| crystal | symmetry | system | functional | remark | result |
|---|---|---|---|---|---|
| freestanding monolayer h-BN with adsorbed SiCl4 | - | non-dissociative adsorption, θ = 0.74 nm⁻² | r2SCAN+rVV10 | not checked against measurements | E_ads (negative for stable adsorption) -0.36 eV |
| gaseous OsO3F | - | name: fluorotrioxoosmium | r2SCAN-D4//ωB97X-D3(BJ) | not checked against measurements | vertical ionisation energy (VIE) 9.86 eV; ionization energy (adiabatic) 9.31 eV; vertical electron affinity (VEA) 2.07 eV; adiabatic electron affinity 2.97 eV; vertical detachment energy of the anion 3.67 eV |
| a Ge dangling bond (backed by two Si and one Ge) near the interface of SiO2 on relaxed Si0.5Ge0.5(001) | - | 1.4 Å into the Si0.5Ge0.5 from interface 1 | HISS | one site in one model; shallow levels aren't counted | equilibrium charge state with EF = E_VBM of Si0.5Ge0.5 1 e; stable charge state for the Fermi level at the Si0.5Ge0.5 conduction band minimum -1 e |
| substitutional N on the O site in amorphous Ga-Zn-O (Ga:Zn = 1:5) | - | O site, originally CN = 4 with r(O–Zn) = 1.85, 1.94, 2.02, 2.44 Å | DD-PBE0 | a learned potential made the glass; not checked against measurements, and a related check on crystals missed; a single hole may be bound too weakly; one site in one model; includes a lasting rearrangement of the glass | effective electron–electron correlation energy U 0.04 eV |
| dissociative electron attachment to gas-phase GeHF2Cl yielding H⁻ and GeF2Cl | - | - | PBE0-D3(BJ)//ωB97X-D3(BJ) | not checked against measurements | thermochemical threshold at 0 K 2.77 eV |
| beryllium-doped tetragonal ZrO2 (space group P42/nmc) with Be on 3.12% of its cation sites and compensating vacancies on 1.56% of its O sites | - | in-plane cell vectors of the polar phase's (111) plane scaled by 0% biaxial strain, own orientation of lowest energy, one special quasi-random Zr31BeO63 cell | r2SCAN+rVV10 | not checked against measurements | calculated electronic band gap (counting any defect levels) 4.5 eV |
| gaseous AsBr2 | - | name: arsenic dibromide | r2SCAN-D4//ωB97X-D3(BJ) | not checked against measurements; a ground state's spin is unsure | adiabatic electron affinity 1.74 eV; vertical detachment energy of the anion 1.83 eV |
| dissociative electron attachment to gas-phase C2F5Cl yielding F⁻ and CF2ClCF2 | - | parent molecule: chloropentafluoroethane | CCSD(T)//ωB97X-D3(BJ) | not checked against measurements | thermochemical threshold at 0 K 1.98 eV |
| amorphous Al2O3 surface bearing 7.2 OH groups per nm² | - | reaction MoCl5 → MoCl4* + Cl* at a full inhibitor layer of methanethiol (bound by MeSH + OH* → CH3S* + H2O; 4.5 per nm²), slab cell with a surface area of 1.11 nm² | optB88-vdW//r2SCAN+rVV10 | not checked against measurements; from a constrained structure, not a true saddle; one patch of a glass that a learned potential made; the slab has a lower form | ΔETS (vs. separated reactants) 0.50 eV; Ea from the adsorbed state 2.13 eV; ΔE‡ shift of the TS level by the inhibitor (inhibited − uninhibited, best site on each) 2.08 eV |
| TaN | P-6m2 | O migration by the interstitial mechanism, in the fastest direction, along [001] | RPBE + harmonic transition-state theory on rescaled r2SCAN geometries and vibrations | not checked against measurements; a lower path may have been missed; most of the impurity would be trapped at vacancies, so a measured diffusivity would be lower | log10 of the diffusion coefficient in m²/s at 100 °C -56.0; log10 of the diffusion coefficient in m²/s at 400 °C -33.7; log10 of the diffusion coefficient in m²/s at 800 °C -23.3; apparent activation energy of the diffusion coefficient at 400 °C 3.71 eV; common logarithm of the diffusion frequency factor D₀ in m²/s at 400 °C -5.9 |
| α-quartz GeO2 | No. 152 | oxygen divacancy, charge +1, spin 1/2, about C1 symmetry, nucleus: O with 2 Ge at 1.73 to 1.76 Å, 3.47 Å from the atom with the most spin | HSE06 | this charge is never the stable one | ¹⁷O HFC principal value Aii (lowest in magnitude) -19.2 MHz; intermediate-magnitude principal value of the ¹⁷O hyperfine tensor -19.4 MHz; ¹⁷O A-tensor eigenvalue of largest magnitude -42.2 MHz; core-polarization contribution to the ¹⁷O isotropic hyperfine coupling constant 5.83 MHz |
| gas-phase reaction SbH2(OSiMe3) → SbH + SiMe3(OH) | - | - | r2SCAN-D4//PBE0-D3(BJ) | not checked against measurements | ΔH(298 K) of reaction 100.9 kJ mol⁻¹ |
| orthorhombic Si2Ti | No. 70 | one F atom captured by the Ti monovacancy, 1 Si and 1 Ti around the fluorine atom | PBEsol on rescaled r2SCAN geometries | not checked against measurements | ZPE-uncorrected E_bind(F_i–vacancy) with attraction taken as positive 1.91 eV; vacancy trap binding energy for the fluorine interstitial (attraction positive, r2SCAN ZPVE included) 1.90 eV |
| cyclo[CH(SiH3)CHCHCHCH]* → cyclo[CH(SiH2)CHCHCHCH]* + H* on CsCl-type RuSi(110) with mixed Ru/Si termination | - | - | harmonic transition-state theory on optB88-vdW//rev-vdW-DF2 | the same calculation in rev-vdW-DF2 missed its lab check on barriers; it probably has a faster way to split | log₁₀ of the forward rate constant kf (s⁻¹) at 200 °C 10.8; log₁₀ of the forward rate constant kf (s⁻¹) at 300 °C 11.2; log₁₀ of the forward rate constant kf (s⁻¹) at 400 °C 11.5; lg(k_rev/s⁻¹) at 300 °C, site-normalised, unit coverages 10.4; log10 of the reactive sticking probability at 300 °C 0.0 |
| (Ca, Ta) co-doped layered hexagonal AlN with 16.7% Ca and 8.33% Ta on the cation sites, layers held flat | - | cell and ions relaxed to zero stress, single Al36Ca8Ta4N48 SQS cell | HSE06 on r2SCAN+rVV10 geometries | not checked against measurements | highest occupied level relative to that of the wurtzite phase, aligned at the anions 0.29 eV; LUMO level relative to the wurtzite phase's LUMO, aligned at the anions -0.49 eV |
| dissociative electron attachment to gas-phase LuOCl yielding O⁻ and LuCl | - | - | r2SCAN-D4//ωB97X-D3(BJ) | not checked against measurements | thermochemical threshold at 0 K 4.64 eV |
| tetragonal PbTiO3 | P4mm | Fe on Ti's site | r²SCAN | - | number of unpaired electrons (q = +1) 3; number of unpaired electrons (q = -1) 5; number of unpaired electrons (q = -2) 4; on-site magnetic moment of Fe in the +1 charge state, integrated over the PAW sphere 2.34 Bohr magnetons; on-site magnetic moment of Fe in the -1 charge state, integrated over the PAW sphere 4.01 Bohr magnetons; on-site magnetic moment of Fe in the -2 charge state, integrated over the PAW sphere 3.72 Bohr magnetons |
| the gas-phase reaction HfH3 → HfH2 + H | - | - | ωB97M(2)//PBE0-D3(BJ) | not checked against measurements | enthalpy of bond dissociation at 298 K 315.2 kJ mol⁻¹ |
| C out-diffusion at Si-terminated NiSi2(111) | - | 2.0 C atoms/nm², from the most stable subsurface site within 2.58 Å of the surface to the most stable surface site | rev-vdW-DF2 + harmonic transition-state theory | not checked against measurements | log10 of the rate coefficient in 1/s at 200 °C 9.3; log10 of the rate coefficient in 1/s at 300 °C 9.9; log10 of the rate coefficient in 1/s at 400 °C 10.4 |
| orthorhombic IrSi | No. 62 | interstitial N diffusion, highest saddle point for 3D diffusion, N coordinated by 1 Si and 1 Ir, host Si displaced from lattice sites | r²SCAN | - | energy ħω of the lower of the two N modes transverse to the diffusion path (frozen lattice) 31 meV; higher vibrational energy ħω of N perpendicular to the migration path (host atoms fixed) 126 meV |
| aqueous species Cu(C3H4N2)2⁺ | - | linear, singlet, ligand bound by 2 ring N, protonated at ring N ×2; ligand, in any protonation state: pyrazole | B3LYP-D4/C-PCM with 12 explicit outer waters | - | average distance between Cu and the coordinating ring N of the ligand 1.892 Å; hydrogen-bond number NHB (donor: solute, acceptor: outer waters) 2; number of hydrogen bonds accepted from outer-sphere water molecules 1 |
| monoclinic ordered Sc0.125Al0.875N | No. 8 | substitutional O on the N site, ordered alloy, 2a site coordinated by 3 Al and 1 Sc at an average distance of 1.92 Å | DD-RSH-CAM | a lower state may be missing; a further charge may be stable; this method missed its lab check | maximum stable charge state, q_max 1 e; lowest thermodynamically stable charge state -1 e |
| anatase TiO2 | - | (112) film at +0.5% biaxial strain, space group C2/c | LDA | not checked against measurements | deformation energy vs. the unstressed lattice 1.3 meV per formula unit; mean of the two in-plane principal stresses (tension taken as positive) 1.2 GPa |
| single Ru adatom at an Sb-decorated B step of Ru(0001) (triangular microfacet, Sb in every third edge site) | - | - | r2SCAN+rVV10 | the adatom is metastable, as it's lower once it enters or rearranges the surface; the program warned about an electronic state; functionals disagree on its spin; the slab's magnetism may be an artefact; the added element's arrangement is assumed | energy change for attachment to the step from the lower terrace, relative to the terrace site -0.630 eV |